Computed values

A sheet of Ga2SeS (+1% biaxial strain in its plane) was studied in RPBE (remark: doubtful), where its ionization potential equals 5.92 eV. Within PBEsol, TiHfO4 in Cmmm (remark: without LO-TO splitting) is found to have a highest zone-center phonon frequency of 800 cm⁻¹. Within PBEsol, Al2AsSb in Pmn21, No. 31 is found to have a calculated smallest direct gap of 0.813 eV. TiRuO3 in R3c was studied in rSCAN, where its mean electron effective mass equals 1.46 electron masses. Within LDA, Cd5Al3 in Amm2, No. 38 is found to have a density of states within about 0.2 eV of the Fermi level of 0.365 states/eV per atom. MoCo2NiSi8 in R3m, No. 160 was studied in SevenNet-l3i5 (machine-learned potential), where its lowest optical phonon at the zone centre (negative if imaginary) equals 77.94 cm⁻¹. Ba2ZrTiO6 in Fm-3m, No. 225 was studied in revPBE (remark: doubtful: it includes the strain energy of another functional's geometry), where its energy relative to the P4/mmm structure equals -8.81 meV/atom. Within r2SCAN, CsSnI2Br perovskite in P4/mmm (P4/mmm order) is found to have a lattice constant a of 6.241 Å, a lattice constant c of 5.810 Å, a density of 4.295 g/cm³ and a mean distance to the nearest neighbour of 3.263 Å. NbTi3C4 in Pmmm, No. 47 ((001)-plane biaxial strain: +2.4%, cell clamped out of plane) was studied in PBEsol (remark: doubtful: the k-mesh, or the interpolation on it, may be too coarse), where its density of states within about 0.2 eV of the Fermi level equals 0.258 states/eV per atom. Within PBE, a sheet of SnSSe (remark: doubtful) is found to have an ionization potential of 5.64 eV. GeSi2N4 in P21/m, No. 11 (-2% biaxial strain parallel to (001)) was studied in PET-OMAD-S (machine-learned potential), where its energy relative to the unstrained cell equals 11.32 meV/atom and its mean in-plane stress, positive in tension equals -8.385 GPa. Within PBE+U, LiCrVO5 in Pmn21, No. 31 is found to have a formation energy of -2.16 eV per atom.